Simulation summary

Within r²SCAN, an added Nb atom in a-Pd₈₀Si₂₀ (relaxed from the largest voids, mean over sites) (remark: this method missed its lab check; a learned potential made the glass; other atoms move most in some hops; single hops understate the barrier to diffusion) is found to have an energy barrier of the most facile single hop of 0.95 eV.

Within r2SCAN+rVV10, a shorted capacitor of wurtzite ZnO (0001) between RhAl(110) electrodes (8 cation planes thick, CsCl-type RhAl strained to fit the film, abrupt single-domain model) (remark: not checked against measurements; the electrode is strained by up to 6.0%; carriers spilled into the film in r2SCAN+rVV10, so barriers and fields reflect a pinned band edge, not the interface) is found to have a Pz(mid-film structure) − Pz(layered hexagonal) at zero field of 87.8 μC/cm² and an electric displacement field at the center of the film of 90.7 μC/cm².